{"formula": "CoNiSiSn", "sg": "#99", "case": "under biaxial strain of -1% in the (001) plane", "xc": "PBEsol+SOC", "remark": "doubtful", "density of states within about 0.2 eV of the Fermi level [states/eV per atom]": 0.530}